Calculated properties

Q: What does optB88-vdW//rev-vdW-DF2 give for NH2NH adsorbed on Ru(10-15) precovered with 1.2 dmpd per nm² (1.69 nm² cell, dmpd: 2,4-dimethylpentadienyl) (remark: the same calculation in rev-vdW-DF2 missed its lab check on clean surfaces; the clean surface was searched harder than the layer; the clean surface's cell may differ in width)?
A: The ΔE$_{ads}$ relative to the clean surface (positive = weaker adsorption) is 0.24 eV.

Task: estimate the rev-vdW-DF2 result for SiH$_2$Cl on Si-terminated CoSi$_2$(111) with 0.7 iPr-DAD nm⁻² preadsorbed (1.49 nm² cell, iPr-dad: 1,4-diisopropyl-1,4-diazabutadiene) (remark: this method missed its lab check on clean surfaces; the clean surface's cell may differ in width).
Answer: ΔE$_{ads}$ relative to the clean surface (positive = weaker adsorption) -0.16 eV

Q: What does rev-vdW-DF2 give for chd adsorbed on Rh(111) precovered with 1.9 acac per nm² (1.57 nm² cell, acac: acetylacetonate, chd: 1,3-cyclohexadiene) (remark: this method missed its lab check on clean surfaces; the clean surface's cell may differ in width)?
A: The ΔE$_{ads}$ relative to the clean surface (positive = weaker adsorption) is 0.27 eV.

Q: What does rev-vdW-DF2 give for HI adsorbed on Mo(110) precovered with 1.8 CH2CHCHCH2 per nm² (1.12 nm² cell) (remark: this method missed its lab check on clean surfaces; an adsorbed state may be short-lived; the layer has a lower arrangement that the search missed)?
A: The ΔE$_{ads}$ relative to the clean surface (positive = weaker adsorption) is 0.06 eV.